First-principles data

crystal; symmetry; case; functional; remark; result
Cl-terminated m-HfO2(-111) (9.2 Cl nm⁻²); -; reaction HfH3* + Cl* + H2(g) → HfH4* + HCl(g) at a top Hf atom (originally bonded to 4 O and 3 Cl), 1.31 nm² cell; RPBE//r2SCAN+rVV10; "not checked against measurements; includes the strain of a crowded layer; may include a rearrangement of the surface"; reaction energy of ligand uptake 1.30 eV
freestanding (101)-oriented ZrO2 thin film 8 cation layers thick, cut from the ferroelectric orthorhombic Pca2_1 phase; -; polar axis c, at -1.5% biaxial strain, bare, faces named by its polarization as cut; one-shot HSE06 on r2SCAN+rVV10 orbitals and geometries; "not checked against measurements; the film left that phase as it relaxed, and what it became depends on the search; the k-mesh can miss a band edge"; "ionization energy (IE) of the surface toward which the polarization points 6.90 eV; IE of the P⁻ face 6.89 eV; electron affinity (positive polarization face) 1.87 eV; electron affinity E_vac − E_C on the side with negative bound polarization charge 1.86 eV; theoretical VBM–CBM gap (counting any surface states) 5.04 eV"
gas-phase dissociation ZnMe2(SMe2)⁻ (in loosely held pieces) → ZnMe(SMe2)⁻ (as loosely held pieces) + CH3; -; -; ωB97M-V//ωB97X-D3(BJ); "not checked against measurements; the ion is at best metastable; a dipole-bound anion wouldn't show in this basis"; dissociation energy at 0 K 2.35 eV
pair of neutral Al and Se atoms in vacuum; -; lowest electronic state found, head-on collision, by centre-of-mass energy; scalar-relativistic ωB97M-V; not checked against measurements; "r_min at 1 eV 1.660 Å; r_min at 3 eV 1.594 Å; r_min at 10 eV 1.445 Å; r_min at 30 eV 1.226 Å; r_min at 100 eV 0.931 Å; r_min at 300 eV 0.700 Å"
C2H5* → CH3CH* + H* on the Al-terminated Al3Ta(110) surface; -; -; RPBE//rev-vdW-DF2; not checked against measurements; reaction energy E_rxn, non-interacting separate adsorbates 0.75 eV
gas-phase dissociation Ti(OtBu)3⁻ → Ti(OtBu)2⁻ + OtBu; -; -; ωB97M-V//ωB97X-D3(BJ); not checked against measurements; dissociation energy at 0 K 4.24 eV
interfacial Au in the Cu(111)/N-TiN(111) coincidence interface (N-terminated TiN); -; one solute atom per 0.66 nm², matched at 4:3 surface cells, rotated by 30°, TiN strained by -2.4% and -2.4%; DFT (PBEsol); "the same calculation in r2SCAN missed its lab check; an idealized interface, with no sites tried inside the TiN"; change in ideal work of separation per segregant atom, Rice-Wang thermodynamic model, segregant on the Cu fracture surface (negative if embrittling) -0.54 eV
CHC(CF3)O* + O* → CC(CF3)O* + OH* on Ir(111); -; -; optB88-vdW//rev-vdW-DF2; not checked against measurements; reaction energy E_rxn, non-interacting separate adsorbates 0.44 eV
polar orthorhombic (Pca21) HfO2 with Ca on 3.12% of the cation sites and compensating vacancies on 1.56% of the O sites; -; (111) film at +3% biaxial strain, one quasi-random Hf31CaO63 cell; r2SCAN+rVV10; -; "density ρ 9.935 g/cm³; effective phonon frequency of the polar modes 265 cm^-1"
N-doped amorphous In-Zn-O (one N_O, In:Zn = 1:3); -; -; HSE06 (relaxed in HSE06); "a learned potential made the glass; not checked against measurements, and a related check on crystals missed; the sites that gave a value needn't be typical"; "standard deviation over sites of the reaction energy for filling the O vacancy from ½N2 (charge 0 when empty, -1 when filled, Fermi level at the CBM) 0.58 eV; standard deviation over sites of the reaction energy for filling the O vacancy from ½N2 (charge +2 when empty, -1 when filled, Fermi level at the CBM) 0.77 eV"
amorphous In-Ga oxide (In:Ga = 1:5); -; "O atom (bonded to 1 In and 2 Ga; 2.70 Å from the defect) at interstitial H (charge -1; as H on metal; nearest metals Ga at 1.7 Å, Ga at 1.8 Å, Ga at 2.3 Å, Ga at 2.8 Å and In at 3.3 Å)"; LAK on r2SCAN geometries; "such values missed their lab check; a learned potential made the glass; usually not the lowest form at this charge"; ¹⁷O quadrupolar coupling constant C_Q 4.83 MHz
non-polar orthorhombic (Pbcn) HfO2 with Al on 3.12% of the cation sites, Gd on 3.12% of the cation sites and compensating vacancies on 1.56% of the O sites; -; stress-free, one quasi-random Hf30AlGdO63 cell; DFT (PBEsol); not checked against measurements; energy above the polar orthorhombic phase (Pca2_1) 58.2 meV per formula unit
CHCH2CCCH/Rh(211); -; -; rev-vdW-DF2; this method missed its lab check; formation energy relative to CH4(g) and H2(g) 4.72 eV
aqueous oxidation of the Si-As bond of Si(OH)3-AsH2 (a cluster model of arsenic-doped silicon) by H2O2; -; 3 further explicit waters, etchant at 1 mol/L, multistep oxidation; LC-ωPBE-D3(BJ)/SMD//B3LYP-D4; this method missed its lab check; "ΔG‡ at 25 °C (maximum rise in G from the reactants or any prior minimum) 110.3 kJ mol⁻¹; log10 of the reaction rate per bond in 1/s from the Eyring equation at 25 °C with 1 M etchant -6.5"
quartz (silica); No. 154; H-Hf pair (H_i–Hf_Si), net spin 1 μB at charge 0 and 0 μB at charge -1, in a metastable form at charge -1; DD-r2SCAN; "one charge is never the lowest (negative U); such values missed their lab check"; "E_rel (q = 0, from the q = -1 geometry) 2.06 eV; E_rel (q = -1, from the q = 0 geometry) 2.25 eV"
a-InGaO (In:Ga = 1:1); -; Ga atom (bonded to 4 O at 1.81 to 1.89 Å) (the lower in coupling of 2 such), defect-free, quenched sample 2; DFT (r2SCAN); "such values missed their lab check; a learned potential made the glass"; "gallium-71 quadrupolar coupling C_Q -26.0 MHz; electric field gradient asymmetry parameter 0.62"